Crystal  Space group  System  Theory  Remark  Magnetic moment [Bohr magnetons per atom]
manganese niobium oxide MnNb₂O₆  P4₂/mnm, #136  on the lattice of MgNb2O6  DFT (PBE)  -  0.56
Mn2PtNi5  Cmmm  +2% uniaxial strain along [100]  DFT (PBEsol)  -  1.16
thorium chromium selenide ThCrSe₃  Cmcm, #63  -  r2SCAN meta-GGA  -  0.76
gallium chromium oxide GaCrO₃  R3c, #161  -  DFT (PBE)  -  0.60
B2 FeAl  -  +2% uniaxial strain along [001], other dimensions held  RPBE  -  0.38
hexagonal MnTe  -  -3% biaxial strain in the (0001) plane  DFT (PBEsol)  -  0.00
iron nickel oxide FeNiO₂  P4/mmm, #123  -  DFT (PBEsol)  -  1.40
Sr2TiRuO6  I4/m  +0.8% biaxial strain in the (001) plane  DFT (PBE)  -  0.20
CrHfCN  P4/mmm  -  DFT (PBE)  -  0.55
Cr3CoS4Br4  -  sheet, -1.2% uniaxial strain along a shortest lattice vector  PBE+U  -  0.92
EuPt4C  Pnma  -  PBE+U  -  1.17
MnFePtPd  P4mm  -  DFT-LDA  not the ground state  1.94